Calculated properties

## ErRh2Cd [Fm-3m]
PBE results
remark: 4f moments left out
magnetic moment: 0.00 μB per atom

## vanadium(III) oxyfluoride (VOF) [Fddd]
PBE results
magnetic moment: 0.67 μB per atom

## LiMo₅As₄ [I4̄]
r2SCAN results
magnetic moment: 0.00 μB per atom

## Rb2CrCl4 [Cmce]
r²SCAN+rVV10 results
remark: the magnetic order is undecided
magnetic moment: 0.57 μB per atom

## AcSI [P4/nmm]
r2SCAN results
magnetic moment: 0.00 μB per atom

## Li2NiO3 [C2/m]
PBE results
magnetic moment: 0.00 μB per atom

## YSCl [Pmmn]
r²SCAN+rVV10 results
magnetic moment: 0.00 μB per atom

## RbScTiO₄ [I4̄]
r2SCAN results
magnetic moment: 0.00 μB per atom

## Ba₃Ag₂AuSb₃ [Cmcm]
PBE results
magnetic moment: 0.00 μB per atom

## FrCuF₃ [C2/c]
r2SCAN results
remark: the magnetic order is undecided
magnetic moment: 0.20 μB per atom

## CrTiSiO₅ [C2/c]
r²SCAN+U results
magnetic moment: 0.00 μB per atom

## Sr2ScOsO6 [P-1]
r2SCAN results
magnetic moment: 0.00 μB per atom

## rock salt lanthanum monotelluride
PBEsol results
magnetic moment: 0.00 μB per atom

## Ca3Ni2Be2P4 [P-3m1]
r2SCAN results
magnetic moment: 0.00 μB per atom

## CeCo₂Ge₂ [I4/mmm]
PBE results
magnetic moment: 0.08 μB per atom

## ST12 silicon
LAK results
magnetic moment: 0.00 μB per atom